Calculated properties

Formula & Symmetry & System & Theory & Remark & Result \\
\hline
ordered Pt5In0.5Ga2.5 & P2/m, No. 10 & - & r2SCAN & - & formation energy -0.56 eV per atom \\
Ti3Ir & Immm, No. 71 & (010) surface plane, 6.6 Å film & r²SCAN+SOC & - & density of states within about 0.2 eV of the Fermi level 1.427 states/eV per atom \\
Cd5ZnS5Se & Cm & neutral Cd vacancy (site 2 of 5), 36-atom cell & r2SCAN & - & calculated widest gap near the Fermi level 1.704 eV; calculated gap between filled and empty levels 0.000 eV \\
Li2FeSiO4 & Pmn21 & Sb substituting for Fe, 1 in 4 & r²SCAN+rVV10 & - & net spin moment of the cell 11 μB; largest spin moment on one atom 3.215 μB \\
CuInSn & R-3m, No. 166 & (11-20) surface plane, 6.7 Å film & r2SCAN & - & mean distance to the nearest neighbour 2.694 Å; distance between the film's outermost nuclei 4.715 Å; shortest distance between two atoms 2.633 Å \\
Ti5TaAl6 & Cmmm, No. 65 & substitutional Zr on the Ti site (Zr_Ti) (next to 8 Al, 1 Ta and 3 Ti), 1 in 15 & PBEsol & - & substitution energy 0.09 eV \\
MgCdZnSe3 & P3m1, No. 156 & (11-20) surface plane, 4.2 Å film & HSE06 & - & mean distance to the nearest neighbour 2.453 Å; distance between the film's outermost nuclei 2.672 Å; shortest distance between two atoms 2.381 Å \\
CaSn2S5 & Pmmn, No. 59 & two-dimensional crystal, 2 layers & r²SCAN+rVV10 & - & mean electron effective mass 0.30 electron masses \\
FrK2Au3Bi2 & R-3m, No. 166 & - & r2SCAN & - & elastic constant C33 33.52 GPa; elastic constant C44 14.54 GPa; Poisson's ratio (Hill average) 0.283; longitudinal speed of sound in a polycrystal 2.010 km/s; transverse speed of sound in a polycrystal 1.106 km/s; elastic Debye temperature 113.5 K \\
WTi2VO8 & Cmmm, No. 65 & (100) surface plane, 9.8 Å film & optPBE-vdW & not the ground state & density of states within about 0.2 eV of the Fermi level 0.244 states/eV per atom; spin polarisation near the Fermi level 67.37 %; largest spin moment on one atom 2.163 μB \\
LaSbO4 & C2/c & (001) surface, 6.1 Å film & HSE06 & - & electron affinity 2.87 eV \\
OsO2Cl2 & - & sheet & HSE06 & - & work function 7.67 eV \\
9M-barium iridate & - & substitutional N on the O site (N_O) (site 1 of 6), 1 in 18 & r2SCAN & doubtful: it includes the strain energy of another functional's geometry & substitution energy 3.31 eV \\
B8N3P4As & Pmm2, No. 25 & neutral B vacancy defect (Vac_B) (site 2 of 6), 64-atom cell & r²SCAN+SOC & - & calculated widest gap near the Fermi level 0.500 eV; calculated gap between filled and empty levels 0.000 eV \\
YCuW2O8 & P2/c & - & r2SCAN & - & lattice constant a 4.985 Å; lattice constant b 5.892 Å; lattice constant c 10.88 Å \\
Sr2CoCuP2 & P-6m2, No. 187 & (11-20) surface plane, 5.9 Å film & HSE06 & - & largest spin moment on one atom 1.874 μB \\